| Formula | Case | Theory | Remark | Arrhenius activation energy of the reaction from the adsorbed state at 250 °C [eV] | Base-10 logarithm of the unimolecular rate constant from the adsorbed state in s⁻¹ at 250 °C |
|---|---|---|---|---|---|
| a-SiO2 slab with 4.1 surface OH per nm² | reaction O-H* + GeH4 → O-GeH3* + H2, 1.45 nm² cell, gas at 10 Pa | transition-state theory on rev-vdW-DF2//r2SCAN+rVV10 | this method missed its lab check on sticking probabilities; one patch of a glass that a learned potential made; the adsorbed and transition states count from slightly different forms of the surface; the slab has a lower form | 1.53 | -3.5 |